First-principles data

crystal	space group	system	functional	remark	result
baddeleyite (ZrO2)	-	niobium–yttrium defect pair (Nb_{Zr}–Y_{Zr}), charge +1, spin 1/2, about C1 symmetry, nucleus: Y with 7 O at 2.18 to 2.36 Å, part of the defect, 2.36 Å from the atom with the most spin	HSE06	-	spin density integrated over the atom's Voronoi cell -0.005 electrons; s-orbital spin population in the atom's PAW sphere -0.001 electrons; N_p↑ − N_p↓ in the atom's PAW sphere -0.003 electrons; integrated d spin density inside the atomic PAW sphere -0.006 electrons
monoclinic HfO2	P21/c	vacancy of Hf next to a vacancy of O, on the O site with 3 Hf neighbours at a mean 2.08 Å, net spin 0 μB at charge -2 and 1 μB at charge -3, in a metastable form at charge -2	DD-r2SCAN	-	charge-state transition level (-3/-2) referenced to the VBM 5.38 eV; charge-state transition level (-3/-2) under the CBM 1.20 eV
H interstitial adjacent to the As-terminated GaAs(001)/Al2O3 interface	-	2.4 Å into the GaAs from interface 2, the lower As-terminated (001) face of GaAs against Al2O3, bonded to 1 As at charge +1, bonded to 1 Ga at charge -1	TASK	one site in one model; one charge is only metastable; its depth differs with its charge; the same calculation in HSE06 missed its lab check	E(+1/0) − E_V, with E_V of GaAs 2.15 eV; E(0/-1) − E_V, with E_V of GaAs -0.09 eV
Cu(111) (clean)	-	band of the C-H stretch of CH bonded to two C (one mode per cell) at the reacting site after the step RuCp2 → Ru(C5H5)* + C5H5*, 0.9 nm² cell	r2SCAN+rVV10	the product may have lower forms	average bond length for the stretching mode 1.087 Å; longitudinal interatomic force constant (Cartesian IFC) of the bond 32.0 eV/Å²
4H-SiC(0001), with one OH on each top Si atom	-	ordered monolayer of the silanetriol C12H25F3O3Si (O-H* + R-Si(OH)3 → O-Si(OH)2R* + H2O, R = 12,12,12-trifluorododecyl), 4.07 molecules per nm², 1 per cell	rev-vdW-DF2	this kind of calculation missed its lab check; on the hexagonally stacked one of this polytype's two terraces; such changes were mostly too negative; the silanes aren't cross-linked; the uncoated slab has two close forms, which differ in work function	WF shift vs. uncoated substrate (flat-band vacuum-level step) 2.42 eV
bixbyite Y2O3	-	germanium–hydrogen defect pair (Ge_{Y}–H_{i}), charge +2, on the Y site with 6 O at 2.25 to 2.33 Å	r2SCAN	such values missed their lab check	initial-state O 1s core-level binding energy shift relative to the pristine crystal for an atom 3.8 Å from the defect center (2nd highest value among 3 inequivalent site types at that distance) 0.50 eV; initial-state O 1s BE shift vs. pristine bulk (one atom at 3.8 Å from the defect center, highest-valued of 3 distinct environments there) 1.58 eV; O 1s binding energy shift relative to defect-free bulk in the initial-state approximation (single atom 3.9 Å from the defect centre) 0.53 eV
GaSb	-	gallium–hydrogen defect pair (Ga_{Sb}–H_{i}), charge -1, Cs but nearly C3v symmetry	RPBE at r2SCAN's lattice	-	minimum H-Ga bond distance at the defect in the 64-site cell with one k-point 1.645 Å
CdTe	-	nitrogen atom occupying a tellurium lattice site, in the growth that favours it most, with chemical potentials relative to the elements of -1.03 eV for N and -1.03 eV for Te	r2SCAN+rVV10 with HSE06 band edges + a hydrogenic model with r2SCAN's band mass	not checked against measurements	formation energy at the VBM for charge state 0 3.67 eV
monoclinic (P21/c) ZrO2 with La on 6.25% of the cation sites and Nb on 6.25% of the cation sites	-	clamped to the polar phase's (001) plane at 0% biaxial strain, in its own lowest orientation, one quasi-random Zr28La2Nb2O64 cell	HSE06 on r2SCAN+rVV10 geometries	not checked against measurements	highest occupied level relative to that of the polar Pca2_1 film, aligned at the anions -0.04 eV; conduction band minimum relative to that of the polar Pca21 film (aligned at the anions) -0.06 eV
reaction Co(tmeda)Cl2* → Co(tmeda)Cl* + Cl* on Si-terminated CoSi2(111) precovered with 8.1 Cl per nm²	-	1.49 nm² cell, tmeda: tetramethylethylenediamine	harmonic transition-state theory on rev-vdW-DF2	this method missed its lab check on clean surfaces' barriers; the barrier may be far too high, as the path may not begin at the reactant's lowest pose; the surface itself rearranges; only an estimate, as no saddle converged; may be too fast, as any rise to the separated fragments isn't counted	common logarithm of the reaction probability per surface collision from the gas phase at 300 °C, layer blocking not included -15.1
InP	-	oxygen–silicon defect pair (O_{P}–Si_{In}), charge 0, Cs symmetry, local vibrational mode: the 4th highest of 8	r2SCAN	may lie within the host's longitudinal optical band	harmonic frequency 358 cm-1; harmonic wavenumber after ¹⁶O → ¹⁸O isotopic substitution of the defect's oxygen 356 cm-1; harmonic frequency with the defect's ²⁸Si replaced by ³⁰Si 355 cm-1
bare amorphous InGaZnO4	-	Hf atom (in C4H12HfN2; bonded to 2 N, and to 3 O of the surface) of the adsorbed product of the step Hf(NMe2)3* → Hf(NMe2)2* + NMe2* (earlier: Hf(NMe2)4 dissociates at its bond to NMe2), coverage 0.86 per nm²	r2SCAN on r2SCAN+rVV10 geometries	one small patch, and a learned potential made the glass; the product may have lower forms	ground-state Bader charge of Hf 2.49 e; QTAIM charge of Hf in the presence of the core hole, including the hole's charge 2.56 e; Bader electrons gained by the adsorbate upon core-hole creation (overestimates the charge transfer) 0.50
Rh	Fm-3m, No. 225	(111) cleavage through a layer of substitutional Se on Rh sites, 4.0 Se per nm² or 1 per 4 primitive cells of the plane, neutral cell, cut between atomic planes 2.19 Å apart	RPBE on rescaled r2SCAN geometries	not checked against measurements; may be of another magnetic state	change in rigid work of separation per Se atom relative to the pure crystal -1.52 eV; maximum traction under rigid separation (estimated at the r2SCAN peak-traction opening) 22.3 GPa; relative shift of the maximum traction from the pure-crystal value, estimated at the opening of maximum traction in r2SCAN -25.3 %
dissociation of adsorbed CH3OH into adsorbed CH2OH and H on Mo(321) with 1.2 preadsorbed ethylbenzene molecules per nm²	-	1.67 nm² cell, PhEt: ethylbenzene	RPBE//rev-vdW-DF2	not checked against measurements	surface reaction energy ΔE, each adsorbate in its own cell -0.59 eV
amorphous 1:3:6 indium-gallium-zinc oxide	-	O atom (neighbours Zn at 1.87 Å (which has 4 O), Zn at 1.91 Å (4 O), Zn at 1.92 Å (4 O)), defect-free, quenched sample 7, 1 eV broadening, energy scale calibrated to ZnO's measured peak	r2SCAN with a full core hole	such values missed their lab check; a learned potential made the glass	5th peak energy in O K-XANES (of 6 peaks) 543.5 eV; 6th peak energy in O K-XANES (of 6 peaks) 545.6 eV
AlSb	-	gold in an interstitial position	DD-RSH-CAM	a lower state may be missing; a charge may not be stable; this method missed its lab check on levels	zero-phonon transition energy for hole capture by the q = 0 defect 1.03 eV; E_rel (h⁺ capture at q = 0) 0.15 eV; ⟨ħω⟩ (h⁺ capture, initial q = 0) 31 meV; crossing-point barrier for nonradiative multiphonon hole capture by the center in charge state 0 1.31 eV; PL peak position for radiative hole capture by the 0 charge state 0.88 eV; PL FWHM (300 K, hole capture, initial charge 0) 0.22 eV
ZrSiO4	I4_1/amd, No. 141	molybdenum atom occupying a silicon lattice site	DD-RSH-CAM	less sure for a partly filled d or f shell	charge-state transition level (+1/+2) referenced to the VBM 3.62 eV; charge-state transition level (+1/+2) under the CBM 4.38 eV; charge-state transition level (0/+1) referenced to the VBM 4.34 eV; charge-state transition level (0/+1) under the CBM 3.66 eV; charge-state transition level (-1/0) referenced to the VBM 5.83 eV; charge-state transition level (-1/0) under the CBM 2.17 eV
rearranged form of amorphous Si3N4 with F and NH, after adsorbing 6.9 HF per nm²	-	removal of one surface atom as NH3(g), 1.16 nm² cell	RPBE//r2SCAN+rVV10	not checked against measurements; a rebuilt layer, which a real surface needn't reach; an upper bound; one patch of a glass that a learned potential made	lowest removal energy found among the sites, with any ligands supplied by the surface 0.20 eV
single layer SnSiSe2 of SnS type (upper: Si and Se, lower: Sn and Se)	-	relaxed from a polar start	HSE06 on r2SCAN+rVV10 geometries	not checked against measurements; another form is lower than the polar one	2D in-plane polarisation 492 pC/m; electrostatic potential offset of the upper vacuum from the lower vacuum -0.906 V; Z_eff per metal atom over its polar displacement 4.4 e
second transition state in the aqueous oxidation of the Si-Si bond of Si(OH)3-SiH2CH3 (a cluster model of carbon-doped silicon) by HO2⁻	-	3 further explicit waters, etchant at 1 mol/L, multistep oxidation; at this point: Si-O forms, Si-Si breaks, O-O breaks and H transfer	ωB97M-V/SMD//B3LYP-D4	-	Wiberg bond order between the central Si and the leaving Si 0.66; IAO partial charge of the central Si 1.59 e; charge of the departing Si atom in the intrinsic atomic orbital basis 0.54 e
intermediate of the Si(OH)3-OSi(OH)3 + H3PO4 reaction (SiO2 cluster model, Si–O cleavage, in water)	-	4 further explicit waters, etchant at 1 mol/L, associative path; at this point: adduct	B3LYP-D4/C-PCM	-	Si(central)–O(leaving) bond length 1.642 Å
non-crystalline In-Ga oxide of metal composition In:Ga = 1:1	-	In atom (with a share of the trapped electrons; neighbours O at 2.09, 2.17, 2.18 and 2.25 Å; nearest metal In at 3.02 Å; 2.69 Å from the defect) at interstitial H (charge -1; as a hydroxyl; nearest metals Ga at 2.3 Å, In at 2.6 Å, In at 2.7 Å, Ga at 2.7 Å and Ga at 2.7 Å)	HSE06 on r2SCAN geometries	such values missed their lab check, which had only other elements; a learned potential made the glass; metals trap two of the electrons, and in HSE06 such forms are almost never as stable as charge +1; includes a lasting rearrangement of the glass	QCC C_Q for In-115 -185 MHz; electric-field-gradient (EFG) asymmetry η 0.19
MgO	-	nitrogen–nitrogen defect pair (N_{O}–N_{O}), in its lowest form at each charge	HSE06	the supercell may bias an open shell's anisotropy; not checked against measurements	E_f(strained) − E_f(unstrained) for q = +2 at E_F = E_VBM, hydrostatic ΔV/V_0 = -1.5% 224 meV; E_f(strained) − E_f(unstrained) for q = +2 at E_F = E_VBM, hydrostatic ΔV/V_0 = +1.5% -222 meV; change in defect formation energy at -2% biaxial strain in the (001) plane, most favorable orientation, charge state +2, Fermi level at the VBM 430 meV; change in defect formation energy at +2% biaxial strain in the (001) plane, most favorable orientation, charge state +2, Fermi level at the VBM -438 meV; strain-induced shift in formation energy for the lowest-energy defect orientation, uniaxial stress along [110], -1% strain, q = +2, E_F = E_VBM 78 meV; strain-induced shift in formation energy for the lowest-energy defect orientation, uniaxial stress along [110], +1% strain, q = +2, E_F = E_VBM -132 meV
non-crystalline Ga-Zn oxide of metal composition Ga:Zn = 1:5	-	O atom (bonded to 4 Zn; 3.69 Å from the defect) at an O vacancy with one H 2.6 Å away (charge -1; as H on metal; the missing O was bonded to 1 Ga and 2 Zn; the metals nearest to the vacant site are Zn at 1.4 Å, Zn at 1.5 Å, Zn at 1.8 Å, Ga at 2.5 Å and Zn at 2.9 Å)	r2SCAN	such values missed their lab check; a learned potential made the glass; it may ionize in a larger cell; metals trap two of the electrons, and in HSE06 such forms are almost never as stable as charge +1	¹⁷O quadrupole coupling constant (C_Q) 2.18 MHz; electric-field-gradient (EFG) asymmetry η 0.81